Simulation summary

[DFT-HSE06] missing O atom with S added, near the boundary of amorphous La2O3 on amorphous SiO2, z = 1.8 Å into amorphous La2O3, with z = 0 at interface 1 (remark: one site in one model; the defect moves or rebonds away from this site; its depth differs with its charge; this method missed its lab check): isotropic hyperfine coupling constant A_iso of the 33S nucleus with the most spin density, charge state +3 = 6.5 MHz
[LAK on r2SCAN geometries] amorphous GaZnO_x (Ga/Zn = 1/1), O atom (bonded to 2 Ga and 1 Zn; 3.60 Å from the defect) at an O vacancy (charge 0; the missing O was bonded to 1 Ga and 2 Zn; nearest metals Ga at 1.5 Å, Zn at 1.8 Å, Zn at 2.1 Å, Ga at 2.8 Å and Ga at 3.3 Å) (remark: such values missed their lab check; a learned potential made the glass; the sign means little, as η is near 1): ¹⁷O quadrupole coupling constant (C_Q) = -3.54 MHz
[DFT-HSE06] V_Ga close to the interface of Al2O3 on the Ga-terminated (001) face of GaAs, site 3.2 Å inside GaAs from interface 1, where the upper (001) face of GaAs, terminated by cations, meets Al2O3, with 4 As nearest neighbours (remark: one site in one model; a metastable level; includes a wider rearrangement of the stack; the defect moves or rebonds away from this site; not converged with the cell's size; this method missed its lab check): position of the vertical +3 → +2 level above the top of the valence band of GaAs = 0.60 eV, relaxation energy after the vertical transition from charge +3 to +2 = 0.28 eV, position of the vertical +2 → +3 level above the top of the valence band of GaAs = 0.00 eV, relaxation energy after the vertical transition from charge +2 to +3 = 0.32 eV, ΔQ between the relaxed geometries of charge states +3 and +2 = 3.8 amu^½ Å
[PBEsol ΔSCF on r2SCAN geometries] m-HfO2, complex formed by Hf-site Ca and Hf-site Sn, charge -2, atom: Sn with 6 O at 1.97 to 2.15 Å, part of the defect (remark: such values missed their lab check, which had only other elements): Sn 3d binding energy minus that of tin substituting for hafnium in charge state 0 = -0.49 eV
[rev-vdW-DF2] hydroxylated α-Al2O3(0001), with 15.3 bridging OH per nm², band of the O-H stretch of hydrogen-bonded OH bonded to two Al (the higher in wavenumber of 2 such; one mode per cell) at the reacting site after the step O-SiMe3* + AlMe3 → O-AlMe2* + SiMe4 (earlier: SiMe3(NMe2) binds at O-H and loses NMe2 as HNMe2), 1.4 nm² cell (remark: such values missed their lab check in r2SCAN+rVV10; the product may have lower forms): harm. freq. = 3701 cm-1
[ωB97X-D3(BJ)] gaseous Ga(SiCl3)F2: dipole moment = 2.30 D
[r2SCAN+rVV10] Si0.5Ge0.5(100)-(2×1), with one H on each dimer atom, etch step (*Ge)2(*SiH)Ge(OH) + H2O(g) + H2O(g) → (*Ge)(*SiH)Ge(OH)2 + *GeH + H2O(g) (H2O breaking the Ge-Ge back bond, with a second H2O as the proton's relay), 1.22 nm² cell (remark: one random arrangement of the alloy): lower bound for the imaginary wavenumber at the transition state = 907 cm-1
[LAK on r2SCAN geometries] amorphous In-Ga-Zn-O (In:Ga:Zn = 1:1:2), In atom (bonded to 4 O and 1 H; to 4 O without the defect; 2.21 Å from the defect) at interstitial H (charge -1; as H on metal; nearest metals Ga at 1.6 Å, In at 2.2 Å, Zn at 2.6 Å, Zn at 2.7 Å and Ga at 3.6 Å) (remark: such values missed their lab check, which had only other elements; a learned potential made the glass; usually not the lowest form at this charge; includes a lasting rearrangement of the glass): ¹¹⁵In quadrupolar coupling constant C_Q = 237 MHz